DFT results

SiC in F-43m, no. 216, in biaxial tension in (110), equal strains in the plane, free along its normal by DFT (r2SCAN) → through-thickness strain at 0.8% equibiaxial strain -0.2 %, through-thickness strain at 2% equibiaxial strain -0.5 %, through-thickness strain at 4% equibiaxial strain -0.8 %, through-thickness strain at 6% equibiaxial strain -1.1 %, through-thickness strain at 8% equibiaxial strain -1.3 %, through-thickness strain at 10% equibiaxial strain -1.4 %
InSb in F-43m, no. 216, in shear on (111) along [1-10], other stresses relaxed by DFT (r2SCAN) → normal strain εn across the shear plane at γ = 21% 0.1 %, normal strain εn across the shear plane at γ = 24.5% -0.1 %, normal strain εn across the shear plane at γ = 28% -0.4 %, normal strain εn across the shear plane at γ = 31.5% -0.8 %, normal strain εn across the shear plane at γ = 35% -1.5 %